With r²SCAN, we obtain for Sc3Cu4Si4 (Immm, orthorhombic) a shear modulus of 89.2 GPa, a Young's modulus of 217 GPa, a Poisson ratio of 0.22, a density of 5.08 g/cm³, a hydrostatic bulk modulus of 129 GPa and a universal anisotropy index of 0.07. Calculations on C8H10Mn3N8O10 (P21/c) with r2SCAN+rVV10 yield a shear modulus of 16.8 GPa, a Young's modulus of 43.2 GPa, a Poisson ratio of 0.28, a density of 2.33 g/cm³, a hydrostatic bulk modulus of 22.3 GPa and a universal anisotropy index of 3.3.